First-principles data

La<sub>2</sub>MgGeO<sub>6</sub> (space group No. 225) was studied in r2SCAN, where its m*<sub>DOS</sub>,e equals 1.02 m₀, its minimum directional electron effective mass equals 0.66 m₀, its m*<sub>e</sub> along the heaviest axis equals 0.66 m₀, its energy of the next band above the CBM at the same k-point, relative to the CBM equals 0.00 eV, its m*<sub>DOS</sub>,h equals 7.13 m₀ and its lowest hole effective mass in any crystal direction equals 1.72 m₀. K<sub>5</sub>Sb<sub>2</sub>I (space group No. 140) was studied in r2SCAN, where its magnetic moment per atom equals 0.0 Bohr magnetons per atom. CaGaAlO<sub>4</sub> (space group No. 74) was studied in HSE06, where its V/N equals 11 Å³/atom. Within r²SCAN, from the optical spectrum, Nb<sub>4</sub>C<sub>3</sub> (space group No. 221) is found to have a plasma frequency ω<sub>p</sub> of the free electrons of 4.28 eV. Within PBE, LiCa<sub>2</sub>In (space group No. 225) is found to have a calculated E<sub>gap</sub> of 0.0 eV. MoGaGe (space group No. 107) was studied in isotropic Eliashberg theory in PBEsol, where its isotropic Eliashberg T<sub>c</sub> equals 1.2 K. Nb<sub>3</sub>V<sub>4</sub>Pd (space group No. 229) (wavelength: 633, thickness: 10) was studied in r²SCAN, for the best-conducting or the mean polarisation, where its lowest plasmon resonance energy (max-conductivity or avg. polarization) equals 11.27 eV. Within r²SCAN, of the electrons alone, at long wavelengths, GeBr2 (space group Pnma) is found to have a refractive index of 2.115 and a linear birefringence of 0.451. SrBi<sub>2</sub>Al<sub>2</sub>O<sub>7</sub> (space group No. 12) was studied in r2SCAN, where its V/N equals 12 Å³/atom. Y<sub>3</sub>PS<sub>3</sub> (space group No. 221) was studied in r2SCAN, where its formation enthalpy equals -2.1 eV atom⁻¹. HoZnBiO (space group No. 129) (temperature: 300) was studied in r2SCAN, where its S (undoped, 300 K, both scattering models in agreement) equals 0 μV/K. La<sub>2</sub>Te (space group No. 139) was studied in r²SCAN+rVV10, where its formation enthalpy equals -1.2 eV atom⁻¹.